| formula | space group | system | theory | remark | net magnetic moment μ [μB per atom] |
|---|---|---|---|---|---|
| FePb$_2$ | P4$_2$/mnm | - | HSE | not the ground state | 1.02 |
| Ba2TiMnSe6 | P-3m1 | +2.25% biaxial strain in the (0001) plane, other dimensions held | r²SCAN | not the ground state | 0.30 |
| Co8Si3Ge | Pm-3m | - | r²SCAN | doubtful | 0.38 |
| Gd$_3$GaO | Pm$\bar{3}$m | uniaxial ε_[001] = -3.6%, ε$_⊥$ = 0 | GGA-PBEsol | not the ground state | 4.26 |
| La$_2$FeSn | R3m | - | GGA-PBEsol | not the ground state | 0.21 |
| HfCo$_2$Au | P4/mmm | - | r²SCAN | - | 0.23 |
| Fe8In | I4/mmm | - | GGA-PBEsol | - | 2.01 |
| manganese ditelluride (MnTe$_2$) | P$\bar{3}$m1 | using the VTe$_2$ cell parameters | rVV10 | - | 0.94 |
| B2 NiMn | - | uniaxial ε_[110] = +1.6%, ε$_⊥$ = 0 | LDA | - | 2.16 |
| CoPdNi$_4$ | P3m1 | uniaxial ε_[11$\bar{2}$0] = +2.4%, ε$_⊥$ = 0 | HSE | doubtful: the cell isn't fully relaxed | 1.01 |
| Sc$_3$CoAu$_2$ | P4/mmm | - | GGA-PBEsol | - | 0.08 |
| RuCuBi$_2$O$_6$ | R3 | P = 4 GPa | LDA | not the ground state | 0.00 |
| CrPdNi$_4$ | F$\bar{4}$3m | using the WPdNi$_4$ cell parameters | r²SCAN | - | 1.02 |
| MnFe$_2$Pd | I4/mmm | - | GGA-PBEsol | not the ground state | 2.22 |
| CuZn2As2O8 | P-1 | - | r²SCAN | - | 0.08 |
| LaCo4Al | Cmmm | - | GGA-PBEsol | - | 0.65 |